Simulation summary

DFT (r2SCAN) run on amorphous In-Ga-Zn-O (In:Ga:Zn = 5:1:6), Zn atom (bonded to 4 O; 3.27 Å from the defect) at an O vacancy with one H 2.6 Å away (charge -1; as H on metal; the missing O was bonded to 2 In and 2 Zn; the metals nearest to the vacant site are In at 1.6 Å, In at 1.9 Å, Zn at 2.6 Å, Zn at 2.7 Å and Zn at 2.9 Å) (remark: such values missed their lab check; a learned potential made the glass; it may ionize in a larger cell; metals trap two of the electrons, and in HSE06 such forms are almost never as stable as charge +1) finished: zinc-67 quadrupolar coupling C_Q = 21.7 MHz, η_Q = 0.14